r2SCAN+rVV10 with dielectric-dependent hybrid r2SCAN band edges gives the I-42d CdGeAs2(101)/I-42d AgAlSe2(101) heterojunction, coincidence cell 2 (remark: this method missed its lab check) an Ev(CdGeAs2) - Ev(AgAlSe2) of 0.82 eV and an Ec(CdGeAs2) - Ec(AgAlSe2) of -1.50 eV.
r2SCAN+rVV10 with HSE06 band edges predicts that Pnnm FeP2(101) on F-43m CdS(100) has an Ev(FeP2) - Ev(CdS) of 0.61 eV and an Ec(FeP2) - Ec(CdS) of 0.11 eV.
r2SCAN+rVV10 with HSE06 band edges predicts that the P31c Si3N4(10-10)/R-3m Ba3As2O8(01-12) heterojunction has an Ev(Si3N4) - Ev(Ba3As2O8) of 1.93 eV and an Ec(Si3N4) - Ec(Ba3As2O8) of 1.80 eV.
r2SCAN+rVV10 with HSE06 band edges predicts that the Fm-3m Rb2Se(111)/I4/mcm Ba3SiO5(110) heterojunction has an Ev(Rb2Se) - Ev(Ba3SiO5) of 0.37 eV and an Ec(Rb2Se) - Ec(Ba3SiO5) of -1.94 eV.
r2SCAN+rVV10 with HSE06 band edges predicts that the P2/c ScNbO4(010)/R-3m Ge4As2Te7(0001) heterojunction has an Ev(ScNbO4) - Ev(Ge4As2Te7) of -3.57 eV.
r2SCAN+rVV10 with HSE06 band edges gives the Pnma Mg2SiO4(101)/P-3m1 PtS2(0001) heterojunction an Ev(Mg2SiO4) - Ev(PtS2) of -0.73 eV and an Ec(Mg2SiO4) - Ec(PtS2) of 4.85 eV.
HSE06 predicts that the I-42d ZnGeAs2(110)/P-4m2 InGaAs2(112) [zincblende (110)] heterojunction, coincidence cell 2 (remark: not checked against measurements) has an Ev(ZnGeAs2) - Ev(InGaAs2) of -0.01 eV and an Ec(ZnGeAs2) - Ec(InGaAs2) of 0.45 eV.
r2SCAN+rVV10 with HSE06 band edges gives the P6_3/mmc MnTe(11-20)/R-3m CaCN2(11-20) heterojunction an Ev(MnTe) - Ev(CaCN2) of 2.15 eV and an Ec(MnTe) - Ec(CaCN2) of -1.64 eV.
r2SCAN+rVV10 with HSE06 band edges predicts that the R-3m CaGa2As2(20-25)/R3m InSe(0001) heterojunction has an Ev(CaGa2As2) - Ev(InSe) of 1.50 eV and an Ec(CaGa2As2) - Ec(InSe) of 0.78 eV.
r2SCAN+rVV10 with HSE06 band edges predicts that the P-3m1 Ag2BaS2(0001)/C2/m As2Te3(001) heterojunction has an Ev(Ag2BaS2) - Ev(As2Te3) of -0.47 eV and an Ec(Ag2BaS2) - Ec(As2Te3) of 0.86 eV.
r2SCAN+rVV10 with HSE06 band edges predicts that the P2_13 RuSi(110)/P-4m2 AlInP2(112) [zincblende (110)] heterojunction has an Ev(RuSi) - Ev(AlInP2) of 0.73 eV and an Ec(RuSi) - Ec(AlInP2) of -0.76 eV.
Experimentally, the interface of AlN with InN has a valence band offset of 1.81 eV (in size, XPS). Experimentally, the interface of InN with AlN has a conduction band offset of 2.4 eV (in size, (000-1) face, InN on AlN(000-1), photoemission). r2SCAN+rVV10 with dielectric-dependent hybrid r2SCAN band edges predicts that the P6_3mc InN(10-10)/P6_3mc AlN(10-10) heterojunction (remark: this method missed its lab check) has an Ev(InN) - Ev(AlN) of 1.67 eV and an Ec(InN) - Ec(AlN) of -4.25 eV.
In experiments on the interface of AlP with GaP (zincblende), the valence band offset is 0.55 eV (GaP's edge is the higher). HSE06 predicts that the F-43m AlP(100)/F-43m GaP(100) heterojunction, coincidence cell 2 has an Ev(AlP) - Ev(GaP) of -0.61 eV.
r2SCAN+rVV10 with HSE06 band edges predicts that the Pnnm FeAs2(101)/P4/nmm BaHfN2(001) heterojunction has an Ev(FeAs2) - Ev(BaHfN2) of 1.70 eV and an Ec(FeAs2) - Ec(BaHfN2) of 0.88 eV.
r2SCAN+rVV10 with HSE06 band edges predicts that the P6_3/mmc BaNiO3(10-10)/Pnma LaCrO3(110) heterojunction has an Ev(BaNiO3) - Ev(LaCrO3) of -0.73 eV and an Ec(BaNiO3) - Ec(LaCrO3) of -1.94 eV.
r2SCAN+rVV10 with HSE06 band edges predicts that the Pm-3m SrTiO3(100)/Fm-3m KH(100) heterojunction has an Ev(SrTiO3) - Ev(KH) of -0.66 eV and an Ec(SrTiO3) - Ec(KH) of -1.83 eV.
r2SCAN+rVV10 with HSE06 band edges gives the Pnma BaSi2O5(100)/Fm-3m BaO(100) heterojunction an Ev(BaSi2O5) - Ev(BaO) of -2.22 eV and an Ec(BaSi2O5) - Ec(BaO) of 1.24 eV.
r2SCAN+rVV10 with HSE06 band edges gives the I-42d MgSiAs2(110)/I4/mmm La2O2Te(102) heterojunction an Ev(MgSiAs2) - Ev(La2O2Te) of -0.01 eV and an Ec(MgSiAs2) - Ec(La2O2Te) of -0.87 eV.
r2SCAN+rVV10 with HSE06 band edges predicts that P63/mmc MoS2(0001) on R-3 ZnSnF6(01-12) has an Ev(MoS2) - Ev(ZnSnF6) of 5.95 eV and an Ec(MoS2) - Ec(ZnSnF6) of 1.07 eV.
r2SCAN+rVV10 with HSE06 band edges predicts that the Fm-3m BaS(100)/F-43m InP(110) heterojunction has an Ev(BaS) - Ev(InP) of -0.88 eV and an Ec(BaS) - Ec(InP) of 0.80 eV.
r2SCAN+rVV10 with HSE06 band edges gives the F-43m GaN(100)/P6_3/mmc BaAgP(10-10) heterojunction an Ev(GaN) - Ev(BaAgP) of -2.11 eV and an Ec(GaN) - Ec(BaAgP) of 0.16 eV.
r2SCAN+rVV10 with HSE06 band edges predicts that the C2/m MgMoO4(010)/C2/m HgCdO2(11-1) heterojunction has an Ev(MgMoO4) - Ev(HgCdO2) of -1.41 eV and an Ec(MgMoO4) - Ec(HgCdO2) of 1.85 eV.
r2SCAN+rVV10 with HSE06 band edges predicts that the P4_2/mnm SnO2(110)/Pn-3m SiC2N4(110) heterojunction has an Ev(SnO2) - Ev(SiC2N4) of 0.56 eV and an Ec(SnO2) - Ec(SiC2N4) of -2.15 eV.
r2SCAN+rVV10 with dielectric-dependent hybrid r2SCAN band edges predicts that the I-42d CdSnAs2(110)/I-42d CuAlTe2(110) heterojunction (remark: not checked against measurements) has an Ev(CdSnAs2) - Ev(CuAlTe2) of 0.14 eV and an Ec(CdSnAs2) - Ec(CuAlTe2) of -1.91 eV.
r2SCAN+rVV10 with dielectric-dependent hybrid r2SCAN band edges predicts that the F-43m ZnSe(100)/P-4m2 InGaP2(001) [zincblende (100)] heterojunction, coincidence cell 4 (remark: not checked against measurements) has an Ev(ZnSe) - Ev(InGaP2) of -0.32 eV and an Ec(ZnSe) - Ec(InGaP2) of 0.53 eV.
r2SCAN+rVV10 with HSE06 band edges predicts that the P31c Si3N4(10-10)/F-43m BN(110) heterojunction has an Ev(Si3N4) - Ev(BN) of 0.35 eV and an Ec(Si3N4) - Ec(BN) of 0.70 eV.
r2SCAN+rVV10 with HSE06 band edges gives the I-42d CdGeAs2(100)/F-43m CdS(100) heterojunction, coincidence cell 2 (remark: not checked against measurements) an Ev(CdGeAs2) - Ev(CdS) of 1.19 eV and an Ec(CdGeAs2) - Ec(CdS) of -0.47 eV.
r2SCAN+rVV10 with HSE06 band edges gives the P4_2/nmc HfO2(100)/P6/mmm Li3N(10-10) heterojunction an Ev(HfO2) - Ev(Li3N) of -2.29 eV and an Ec(HfO2) - Ec(Li3N) of 2.01 eV.
r2SCAN+rVV10 with HSE06 band edges gives the Pnma Sr2Si(100)/Fm-3m YN(100) heterojunction an Ev(Sr2Si) - Ev(YN) of 1.48 eV and an Ec(Sr2Si) - Ec(YN) of 1.21 eV.
r2SCAN+rVV10 with HSE06 band edges predicts that the Fd-3m Si(100)/P-31m CaSb2O6(10-12) heterojunction has an Ev(Si) - Ev(CaSb2O6) of 4.35 eV and an Ec(Si) - Ec(CaSb2O6) of 0.67 eV.
r2SCAN+rVV10 with HSE06 band edges gives the P6_3/mmc Zr2N2S(0001)/F-43m LiZnN(110) heterojunction an Ev(Zr2N2S) - Ev(LiZnN) of 0.68 eV and an Ec(Zr2N2S) - Ec(LiZnN) of 0.22 eV.
r2SCAN+rVV10 with HSE06 band edges predicts that P-4m2 Si3Ge(112) [diamond structure (110)] on F-43m GaSb(110) has an Ev(Si3Ge) - Ev(GaSb) of 0.11 eV and an Ec(Si3Ge) - Ec(GaSb) of 0.32 eV.